La2Fe3Al9 (#15) by r2SCAN → occupation n_5d per La atom 2.7, occupied La 5d band center relative to the Fermi level -2.28 eV, occupation n_4f per La atom 0.2, occupied La 4f band center relative to the Fermi level -1.45 eV, occupation n_3d per Fe atom 6.9, occupied Fe 3d band center relative to the Fermi level -2.01 eV
CaLaCo4Si2 (P-6m2) by r2SCAN → principal EFG component Vzz at the Ca site -4.64 ×10²¹ V/m², ηQ(Ca) 0.00, absolute value of the nuclear quadrupole coupling constant of calcium 4.58 MHz, highest nuclear quadrupole resonance frequency of calcium 0.982 MHz, principal EFG component Vzz at the La site -19.9 ×10²¹ V/m², ηQ(La) 0.00
gadolinium trichloride (GdCl3) (#63) by r2SCAN+rVV10 → electron effective mass me* along the a direction 32 m_0
Sc2PtAl8 (#123) by r2SCAN → reflectance trough wavelength 700 nm, reflectance at the local minimum of the reflection spectrum 53 %
BaWF6 (#12) by r2SCAN+U → effective density of states for holes at T = 300 K 4e+20 cm^-3, E(VB) − E(VB−1) in the spin channel of the valence-band maximum 0.09 eV
CsMnRuCl6 (#149) by r2SCAN+U+rVV10 → DOS effective mass md* of the conduction band 8.3 m_0, CB effective density of states at 300 K 6e+20 cm^-3, energy of the next same-spin conduction band above the lowest conduction band 1.54 eV, separation between Ec↑ and Ec↓ 1.38 eV, hole effective mass 10 m_0, valence band DOS mass 8.4 m_0
Sr5SnSi2 (#140) by r2SCAN → optical reflectivity R at 450 nm 50 %, optical reflectivity R at 550 nm 44 %, optical reflectivity R at 633 nm 44 %, optical reflectivity R at 650 nm 42 %
TiW (#59) by r2SCAN → ε1 at 633 nm -0.04, Im(ε) at 633 nm 20
Y4Co16B3C (#187) by r2SCAN → magnetization M 0.7 μ_B/atom
Ba2VSe4 (#11) by r2SCAN+rVV10 → average Ba Bader charge 1.47 e, average V Bader charge 1.38 e, average Se Bader charge -1.08 e
Sr3Ga2Sb4 (#15) by r2SCAN+rVV10 → incompressibility 39 GPa
MgNi10P3 (#225) by r2SCAN → CIE L* 77, CIELAB a* 6, CIELAB b* (+ yellow, − blue) 3, chroma C* 7